DFT results

formula, symmetry, method, result
Co7Fe9, Pm-3m, the RPA on formation and cohesion (on r²SCAN's orbitals), E_coh (RPA) 4.33 eV/atom
Ti7MnSr7BaO24, R3m, r2SCAN, B_0 158 GPa
In3Mn, P4_2/mnm, r2SCAN, mean atomic volume 23.4 Å³ per atom
SiSeS, P2_1/c, a fit to the RPA's screening (on r²SCAN's bands), screening wave vector 1.19 Å⁻¹